- Ru (ruthenium metal) [P6₃/mmc], F-N complex (off-center substitutional F at the Ru site, interstitial N), 96-site supercell, 2.47 Å apart, sharing no host neighbours, F beside 3 Ru, N beside 5 Ru: DFT (r2SCAN) nearest N–Ru separation 1.98 angstrom